With rVV10, we obtain for In7GaSe5S3 (Pm) (remark: without LO-TO splitting) a highest optical phonon frequency at Γ of 276 cm⁻¹.

Calculations on the (0001) surface of CmCl3 (P63/m) (10.3 Å film) with r2SCAN meta-GGA yield a surface energy of 0.41 J/m2.

Calculations on tetragonal SrMnSb2 (P4/nmm) with mBEEF (remark: not the ground state) yield a magnetic moment of 1.03 μB/atom.

With r2SCAN meta-GGA, we obtain for monoclinic HfZr2O (C2/c) a crystallographic density Dx of 8.864 g cm⁻³, an average nearest-neighbor distance of 2.252 angstrom, a lattice parameter a of 9.680 angstrom, a b-axis lattice constant of 5.656 angstrom, a lattice constant c of 6.115 angstrom and an angle between the a and c axes of the conventional cell of 122.5 deg.

Calculations on As substituting for P (site 1 of 2) in Ba3In2P4 (C2/c) (1 in 16) with rev-vdW-DF2 yield a computed largest energy gap near the Fermi level of 1.010 eV and a computed HOMO-LUMO gap of 1.010 eV.

Calculations on Sc substituting for Ti (next to 12 Co, 2 Ta and 2 Ti) in Ti2TaMoCo8 (Pmm2) (1 in 4) with DFT (PBEsol) (remark: doubtful) yield a total magnetization of the cell of 5.647 μ_B.

Calculations on RbK7H2Cl2Br4 (Cm) with HSE06 hybrid DFT yield a computed Eg of 4.77 eV.

With DFT (PBEsol), we obtain for the orthorhombic Co2PtNi4 (010) surface (Imm2) (t_film = 7.0 Å) a WF of 4.97 eV.